First-principles data

An F atom (bonded to Ta; F-Ta 1.85 Å) of intact adsorbed TaF5 on dimerized Si(100) (2×1) fully covered by OH/H pairs, one per dimer, with the OH groups in line along one side of the row (coverage 0.85 per nm²) was studied in r2SCAN ΔSCF on r2SCAN+rVV10 geometries (remark: not checked against measurements; the surface is metastable, as it has a lower form; less sure, as electrons probably drifted into a level that the hole pulls down), where its F 1s binding energy shift with respect to the mean F bonded to Ta in the free TaF5 molecule (5 atoms) equals -2.27 eV and its final-state component of the F 1s core-level shift (CLS) vs. F bonded to Ta in gas-phase TaF5, mean of 5 such atoms equals -1.45 eV.

Within HISS + transition-state theory with a kT/h prefactor, a Si dangling bond (backed by three Si) near the interface of Si2N2O on Si(001) (1.0 Å into the Si from interface 2, total charge 0, reaction: Si• + H2O → Si-OH + H) (remark: one path at one site in one model; the bonds that change differ from those named; the released atom ends up bonded, not free; not checked against measurements) is found to have a decadic logarithm of the ZPVE-corrected rate constant of the reverse reaction in s⁻¹ at 125 °C of -5.8 and a decadic logarithm of the ZPVE-corrected rate constant of the reverse reaction in s⁻¹ at 400 °C of 2.1.

The ligand transfer F* + CCl4 → Cl* + CFCl3, which hands Cl to a top Hf atom (originally bonded to 6 F) on amorphous HfF4 (1.39 nm² cell) was studied in RPBE//r2SCAN+rVV10 (remark: not checked against measurements; one site of one small amorphous model), where its E_ads of the reactant prior to reaction (more negative = stronger binding) equals 0.41 eV, its reaction energy from the separated reactants to the separated products equals 0.11 eV, its reaction energy with products still adsorbed, relative to the separated reactants equals 0.90 eV and its E_des(product) equals -0.78 eV.

Within DFT-r2SCAN, cubic BN (F-43m) doped with Be on 3.12% of the B sites (2.7×10²¹ cm⁻³) (periodic array of neutral dopants, at the undoped r2SCAN lattice) (remark: not checked against measurements) is found to have an average linear lattice strain if the cell were allowed to relax of 0.225 %, a Δa/a per unit doping concentration of 0.85 Å³ and a computed bandgap shift caused solely by the dopants' lattice strain of -0.009 eV.

Within optB88-vdW//rev-vdW-DF2, CH3F* → CH3* + F* on the Al-terminated NiAl(100) surface (remark: the same calculation in rev-vdW-DF2 missed its lab check; a structure isn't fully relaxed; the program warned about an electronic state) is found to have a reaction barrier measured from the adsorbed reactant of 0.21 eV and an ETS relative to the gas-phase reactant of -0.23 eV.

Al(CH3)2 adsorbed on Al-terminated γ-TiAl(110) precovered with 17.5 Al per nm² (1.37 nm² cell) was studied in rev-vdW-DF2 (remark: this method missed its lab check on clean surfaces; an adsorbed state may be short-lived), where its formation energy relative to Al(s), CH4(g) and H2(g) equals 0.79 eV and its adsorption energy penalty vs. the clean surface (positive = weaker binding) equals 0.23 eV.

The ligand transfer F* + B(CH3)3 → CH3* + BF(CH3)2, which hands CH3 to a top In atom (originally bonded to 6 F) on InF3(01-12) surface (1.17 nm² cell) was studied in r2SCAN+rVV10 (remark: this method missed its lab check on barriers; a more strongly bound state lies off this path), where its largest cumulative energy rise from any state to a later one on the reaction and desorption pathway equals 0.78 eV.

Within rev-vdW-DF2, the step O3* → O2* + O* on TMM-precovered Ru(10-15) (2.2 TMM/nm²) (1.35 nm² cell, tmm: trimethylenemethane) (remark: this method missed its lab check on clean surfaces' barriers; the layer rearranges into a lower form than its reference; an adsorbed state may be short-lived; it may split as it lands; the layer has a lower arrangement that the search missed; the layer rearranges into a higher form than its reference, and a lower one may exist; the search may have missed a lower arrangement of the layer; the barrier may be far too high, as the top wasn't joined to the reactant; no saddle, as the path falls straight to the products; further bonds break past the saddle) is found to have an E_max(proposed path) − E(separately adsorbed products) of 3.97 eV.

16-formula-unit rock-salt MgO supercell with 2 Nb_Mg and 6 Li_Mg (lowest arrangement found, stress-free, space group Fmmm, pseudocubic axes a ≤ b ≤ c, single domain at 0 K and fixed strain) was studied in r2SCAN+rVV10 with PBEsol's Born charges and ε∞ (remark: not checked against measurements; r2SCAN+rVV10 misses the rise in permittivity seen in real (Be,Mg)O films), where its dielectric constant along c between fields of ±1 MV/cm equals 15.3, its ΔPc at 1 MV/cm equals 1.26 μC cm⁻² and its dielectric energy density at an applied field of 1 MV/cm in the c direction equals 0.64 J/cm³.

the gas-phase silylation HfI4 + SiH2Cl2 → Hf(SiHCl2)I3 + HI was studied in ωB97M-V//ωB97X-D3(BJ) (remark: not checked against measurements; an atom bridges the metal and another atom in the product), where its enthalpy of reaction at 298 K equals 174.0 kJ mol⁻¹, its Gibbs free energy of reaction at 100 °C and 1 bar equals 171.8 kJ mol⁻¹, its Gibbs free energy of reaction at 200 °C and 1 bar equals 171.5 kJ mol⁻¹, its Gibbs free energy of reaction at 300 °C and 1 bar equals 171.1 kJ mol⁻¹ and its Gibbs free energy of reaction at 400 °C and 1 bar equals 170.6 kJ mol⁻¹.

Within harmonic transition-state theory on RPBE//rev-vdW-DF2, decomposition of adsorbed HCOOH to adsorbed HCO and adsorbed OH on Mo(321) with 5.4 preadsorbed I atoms per nm² (1.11 nm² cell) (remark: the layer rearranges into a higher form than its reference, and a lower one may exist) is found to have a log10 of the reverse rate constant in s⁻¹ at 300 °C, per site at unit coverages of -4.8.

Within DFT-HSE06, vanadium incorporated on the Zr sublattice in monoclinic ZrO2 in No. 14 (net spin 1 μB at charge 0 and 2 μB at charge -1) (remark: such values missed their lab check) is found to have an E(q = 0, Req of q = -1) − E(q = 0, Req of q = 0) of 1.11 eV, a dimensionless Huang–Rhys coupling constant S for the defect relaxing in charge state 0 from its charge -1 geometry of 26, an effective phonon energy ħΩ in charge state 0, along the 0/-1 configuration coordinate of 36 meV, an E(q = -1, Req of q = 0) − E(q = -1, Req of q = -1) of 1.47 eV, a dimensionless Huang–Rhys coupling constant S for the defect relaxing in charge state -1 from its charge 0 geometry of 38 and an effective phonon energy ħΩ in charge state -1, along the 0/-1 configuration coordinate of 34 meV.

the splitting of the silicon model compound SiF3-SiH2SiH3 at the Si-Si bond by HF in water (3 further explicit waters, etchant at 1 mol/L, associative path) was studied in PBE0-D3(BJ)/SMD//B3LYP-D4 (remark: this method missed its lab check), where its Gibbs free energy of the reactant complex relative to the separated reactants at 25 °C equals 23.4 kJ mol⁻¹, its relative Gibbs free energy of TS1 (Si-F bond forming and 2 H transfers, 25 °C, separated reactants set to zero) equals 26.7 kJ mol⁻¹, its ΔG(separated reactants → intermediate adduct) at 25 °C equals 4.8 kJ mol⁻¹, its free energy of the second transition state (Si–Si bond breaking with hydrogen transfer) with respect to the isolated reactants at 25 °C equals 94.8 kJ mol⁻¹ and its product-complex free energy at 25 °C, referenced to the free reactants equals -71.9 kJ mol⁻¹.

Ni on Ti's site in Pb2ZrTiO6 in R3m was studied in DFT-r2SCAN, where its shortest Ni–O bond length, q = +2 equals 1.84 Å, its magnitude of the Ni displacement from its lattice site for defect charge +2 equals 0.32 Å, its shortest Ni–O bond length, q = 0 equals 1.90 Å, its magnitude of the Ni displacement from its lattice site for defect charge 0 equals 0.14 Å, its shortest Ni–O bond length, q = -1 equals 1.91 Å and its magnitude of the Ni displacement from its lattice site for defect charge -1 equals 0.13 Å.

A surface N atom (bonded to 2 Si, and to In of the adsorbate; level with the adsorbate-free surface's top heavy atom; one of 2 alike) beside reacted InMe3 (split into CH3In (on N) and 2 × CH3 (on Si)) on bare β-Si3N4(10-10) (coverage 0.76 per nm²) was studied in HSE06 ΔSCF on r2SCAN+rVV10 geometries (remark: its lab check passed, but had no case like this; other products may be lower), where its binding energy Eb of the nitrogen 1s level with respect to the vacuum level of the surface without adsorbates (calibrated to one measured line) equals 402.52 eV and its N 1s chemical shift referenced to the substrate's own N 1s line equals -1.06 eV.

Within HSE06-D3(BJ)//r2SCAN+rVV10, the etch reaction HfF4(s) + 2 Hdmae(g) → HfF2(dmae)2(g) + 2 HF(g) (dmae = 2-dimethylaminoethoxide) of bulk HfF4 in C2/c (remark: only r2SCAN+rVV10 has a lab check's verdict) is found to have a net reaction energy per atom removed of 2.10 eV.

Within r2SCAN (VASP), Cu_Sc at the (111) CTB in Al3Sc intermetallic in No. 221 (a mirror twin) is found to have a Q_Bader(Cu), site nearest the fault plane of -1.1 e, a distance from Cu on the site closest to the fault plane to its nearest Al neighbor of 2.459 Å, an off-center displacement of Cu at the site closest to the fault plane of 0.58 Å, a Bader charge of Cu far from the fault of -0.7 e, a smallest copper–aluminum separation well away from the fault of 2.598 Å and a Cu off-site displacement (far from the fault plane) of 0.34 Å.

Within PBE0-D3(BJ)/SMD//B3LYP-D4, aqueous acid attack by H3O⁺ on cluster-modeled AlP (Al(OH)2(H2O)-PH2) with hydrolytic Al-P bond rupture (3 further explicit waters, etchant at 1 mol/L, hydrolysis) (remark: this method missed its lab check; includes the metal's uptake of water; the metal may hold too few waters) is found to have a Gibbs free energy of the reactant complex relative to the separated reactants at 25 °C of -17.4 kJ mol⁻¹, a free energy of the first TS referenced to the isolated reactants, 2 H transferred, T = 25 °C of 13.9 kJ mol⁻¹, a free-energy change at 25 °C from the separated reactants to the intermediate with the bond unbroken and no new group besides water on the metal of -56.8 kJ mol⁻¹ and a product-complex free energy at 25 °C, referenced to the free reactants of -81.6 kJ mol⁻¹.

Within DFT-PBEsol, the band of the Si-O stretch of OH bonded to Si (mixed with the bend of OH bonded to Si; motion of the slab's own bonds; the higher in wavenumber of 2 such; one mode per cell) at the reacting site after the step O-Hf(C5H5)(NMe2)2* → O-HfH(C5H5)(NMe2)* + MeN=CH2 (earlier: HfCp(NMe2)3 binds at O-H and loses NMe2 as HNMe2) on α-cristobalite SiO2(101) with 4.9 single silanols per nm² (1.6 nm² cell) (remark: the product may have lower forms) is found to have a mean length of the bonds involved in the stretch of 1.620 Å.

The band of the Al-O stretch of OH bonded to Al (mixed with the bend of OH bonded to Al; motion of the slab's own bonds; 4 modes per cell) at the reacting site before the step O-H* + MoO2Cl2 → O-MoO2Cl* + HCl on AlN(10-10) with all Al on-top sites singly occupied by OH and all N on-top sites by H (0.9 nm² cell) was studied in r2SCAN+rVV10, where its lowest harmonic frequency in the band equals 758 cm-1 and its position of the band's highest-lying mode in the harmonic approximation equals 792 cm-1.

Cl incorporated on the P sublattice (Cl_P) in 3C-GaP (charge 0, atom: P with 4 Ga at 2.37 to 2.66 Å, 3.7 Å from the defect) was studied in HSE06 ΔSCF on r2SCAN geometries (remark: such values missed their lab check, which had only other elements; one k-point can split like atoms by about 0.3 eV), where its ΔBE(P 2p) vs. defect-free bulk equals -0.12 eV.

a bilayer of GaSe-type Ga2SSe (Se-Ga-Ga-S from the bottom) on PtSe2 midway between AbC AccA and AbC BaaB stacking (sites lettered from the bottom, anions in capitals, strained to a common lattice) was studied in HSE06-D3(BJ) on r2SCAN+rVV10 geometries (remark: not checked against measurements; rough at this method's coarser settings), where its electrostatic potential step Δφ across the slab (vacuum above minus below) equals -106.2 mV.

Within DFT-PBEsol, the band of the bend of OH bonded to two Hf (the highest in wavenumber of 3 such; one mode per cell) at the reacting site before the step O-H* + SiMe3(NMe2) → O-SiMe3* + HNMe2 on amorphous HfO2 surface model (OH coverage = 6.7 nm⁻²) (1.2 nm² cell) (remark: such values missed their lab check in r2SCAN+rVV10; one small patch, and a learned potential made the glass) is found to have a harmonic normal-mode frequency of 927 cm-1.

Within rev-vdW-DF2, dissociation of adsorbed cyclo[CH2CH2CH2CH2CHCH] into cyclo[CH2CH2CH2CHCHCH]* and H* on Al/Ru-terminated RuAl(110) (remark: not checked against measurements) is found to have a reaction energy E_rxn, non-interacting separate adsorbates of -0.45 eV.

Within r2SCAN ΔSCF, a Zn atom (with a share of the trapped electrons; neighbours O at 1.86 and 2.01 Å; H at 2.00 Å; nearest metal In at 2.57 Å; 2.0 Å from the defect) at an O vacancy holding one H (charge -1; as H on metal; the missing O was bonded to 1 In and 3 Zn; nearest metals Zn at 1.7 Å, Zn at 1.9 Å, Zn at 2.0 Å, In at 2.4 Å and Zn at 3.6 Å) in In-Ga-Zn oxide (amorphous, 1:1:4 metal atomic ratio) (remark: not checked against measurements; a learned potential made the glass; it may ionize in a larger cell; metals trap two of the electrons, and in HSE06 such forms are almost never as stable as charge +1; includes a lasting rearrangement of the glass; without the cell's charged background, about 0.2 eV higher per unit of positive charge) is found to have a ΔEB(Zn 2p) with respect to the pristine-film Zn average of 0.19 eV.

Within HSE06 on r2SCAN geometries, a Ga atom (bonded to 4 O; 3.00 Å from the defect) at interstitial H (charge -1; as a hydroxyl; nearest metals Ga at 2.4 Å, In at 2.5 Å, In at 2.6 Å, Ga at 2.6 Å and Ga at 2.8 Å) in a-In-Ga-O (cation ratio In:Ga = 1:1) (remark: such values missed their lab check; a learned potential made the glass; it may ionize in a larger cell; metals trap two of the electrons, and in HSE06 such forms are almost never as stable as charge +1; includes a lasting rearrangement of the glass) is found to have a nuclear quadrupole coupling constant C_Q of ⁷¹Ga of 26.4 MHz.

An ordered monolayer of the phosphonic acid C8H19O3P (R-PO(OH)2 → RPO3H* + ½ H2, R = octyl) on clean Al(111) (3.63 molecules per nm², 1 per cell) was studied in rev-vdW-DF2 (remark: this kind of calculation missed its lab check), where its monolayer thickness (top atom of the uncoated surface to top atom of the molecules, excluding H) equals 9.5 Å.

Within transition-state theory on r2SCAN+rVV10, one W adatom on the Ag(111) surface biaxially compressed by 3% (remark: not checked against measurements; only a scale, as the barrier is under 3 kT) is found to have a per-path rate constant for hopping in the lowest-barrier direction at 25 °C of 3.9e+11 s⁻¹, a per-path rate constant for hopping in the lowest-barrier direction at 100 °C of 4.7e+11 s⁻¹, a per-path rate constant for hopping in the lowest-barrier direction at 250 °C of 5.9e+11 s⁻¹ and a per-path rate constant for hopping in the lowest-barrier direction at 400 °C of 6.6e+11 s⁻¹.

h-BN monolayer (free-standing) with a four-atom hole from one N and its three neighbours, 6 rim atoms each holding one H, plus one B atom (where it lands) was studied in HSE06-D3(BJ) on r2SCAN+rVV10 geometries (remark: bonds of the sheet break open), where its total magnetic moment μ_tot (spin contribution) equals 1 Bohr magnetons and its computed Γ-point band gap (74-atom sheet supercell) equals 2.73 eV.

the reaction Rh(MeCp)(chd)* → Rh(chd)* + (MeCp)* on Rh(111) precovered with 7.6 CO per nm² (1.57 nm² cell, chd: 1,3-cyclohexadiene) was studied in harmonic transition-state theory on r2SCAN+rVV10//rev-vdW-DF2 (remark: the same calculation in rev-vdW-DF2 missed its lab check on clean surfaces' barriers; any barrier to entering the layer is left out; the saddle is mainly another motion than the bond's breaking; the slab's lower magnetic state isn't used; may be too fast, as any rise to the separated fragments isn't counted), where its log₁₀ of the reaction probability per gas-surface collision at 300 °C, without blocking by the layer equals 0.0.

A defect pair of N incorporated on the O sublattice and an interstitial H atom (N_O–H_i) in rhombohedral perovskite LaAlO3 (charge 0, atom: O with 2 Al at 1.91 Å and 4 La at 2.44 to 2.82 Å, 4.7 Å from the defect) was studied in PBEsol ΔSCF on r2SCAN geometries (remark: such values missed their lab check), where its ΔBE(O 1s) vs. defect-free bulk equals 0.08 eV.

the gas-phase ligand exchange Mo((CH3)3CN)2(N(CH3)2)2 + AlH(CH3)2 → MoH((CH3)3CN)2(N(CH3)2) + Al(N(CH3)2)(CH3)2 was studied in collision theory for hard spheres 5 Å across (remark: not checked against measurements; no saddle was found, and the real rate may be far lower; the pair may be trapped as a complex), where its base-10 logarithm of an upper limit to the limiting high-pressure rate constant k∞ in cm³ molecule⁻¹ s⁻¹ at 100 °C equals -9.5, its base-10 logarithm of an upper limit to the limiting high-pressure rate constant k∞ in cm³ molecule⁻¹ s⁻¹ at 200 °C equals -9.5, its base-10 logarithm of an upper limit to the limiting high-pressure rate constant k∞ in cm³ molecule⁻¹ s⁻¹ at 300 °C equals -9.4 and its base-10 logarithm of an upper limit to the limiting high-pressure rate constant k∞ in cm³ molecule⁻¹ s⁻¹ at 400 °C equals -9.4.